DFT results

[optB88-vdW] trigonal manganese iron telluride Mn₃FeTe₄ (#164), (10-10)-oriented surface, 7.1 Å slab: DOS within ~0.2 eV of EF = 0.813 states/eV per atom, near-EF spin polarization = 1.75 %, highest spin moment of any atom = 3.757 μB